First-principles data

formula, symmetry, case, functional, surface energy [J/m2]
Sc2RuIn, P4/mmm, (001) surface, r²SCAN, 1.15